Calculated properties

With rev-vdW-DF2, we obtain for N in place of one Sc atom 0.2 Å below the Al/Sc-terminated Al3Sc(111) surface (N relaxes off the site) (remark: this method missed its lab check on pure metals; run without spin, though it may be magnetic; metastable, as a structure with a displaced host atom lies lower) a substitution energy of N for Sc (N referenced to gas-phase NH₃ minus 3/2 H₂, Sc to solid Sc) of 1.85 eV and an energy of the impurity at this site relative to the same kind of site 4.9 Å deep (negative means more stable here) of -0.38 eV. Calculations on Zn on C's site in 3C-SiC (F-43m) (charge +1, 3 unpaired electrons, no free-carrier scattering, 1e20 defects/cm³, 300 K, relaxation-time approximation) with r²SCAN + T-matrix and Boltzmann transport (remark: this method missed its lab check on dopants that give free carriers; the defect's scattering is probably a little low; leaves out scattering by the defect's spin or reorientation; may not be converged in the phonon mesh) yield an upper cutoff frequency for 50% of the cumulative phonon thermal conductivity of 2.0 THz and a phonon MFP at 50% thermal conductivity accumulation of 2500 nm. Calculations on S on O's site in monoclinic ZrO2 (P21/c) (on the 4e site with 3 Zr + 1 O neighbours at a mean 2.21 Å) with r²SCAN with HSE06 band edges yield a zero-phonon transition energy for electron capture by the q = +2 defect of 2.76 eV, a structural relaxation energy after a defect of charge +2 captures an electron of 1.98 eV, a mean energy of the phonons coupled to electron capture by a center of charge +2 of 42 meV, a lower-bound Huang-Rhys factor for capture of an electron by the defect with charge +2 of 46.9 and a classical electron capture barrier for charge state +2 of 0.08 eV. Calculations on an O atom (bonded to 2 Ga and 2 Zn at 1.84 to 2.04 Å) in a-InGaZnO₄ cooled at a rate of 270 × 10¹² K/s (non-defective cell, melt-quench realization 6) with LAK on r²SCAN geometries (remark: such values missed their lab check; a learned potential made the glass) yield a ¹⁷O NMR quadrupolar coupling parameter C_Q of -3.06 MHz.